| formula | space group | system | theory | remark | C_Q(⁹¹Zr) [MHz] | site spin magnetisation (Voronoi-cell integration) [electrons] |
|---|---|---|---|---|---|---|
| m-zirconia | - | Ga_Zr–Ta_Zr pair, charge +1, spin 1/2, about C1 symmetry, nucleus: Zr with 7 O at 2.04 to 2.30 Å, 2.3 Å from the atom with the most spin | DD-PBE0 on HSE06 geometries | a lower, rearranged state exists | -29.8 | -0.011 |
| ordered Hf0.5Zr0.5O2 | Pc, monoclinic | Mg_Hf–Sr_Hf pair, polar orthorhombic phase, Hf and Zr in alternate (001) planes, charge -1, spin 1/2, about C1 symmetry, nucleus: Zr with 7 O at 2.04 to 2.50 Å, 3.46 Å from the atom with the most spin | DD-PBE0 on HSE06 geometries | this charge is never the stable one | -66.7 | -0.002 |